Calculated properties

Formula, Symmetry, Case, Theory, Magnetic moment [Bohr magnetons per atom]
Co1 F4 Ge1, C2/c, at 3 GPa, LDA, 0.5
Hf1 Mn4 Sc5, P4/mmm, -, HSE06, 1.5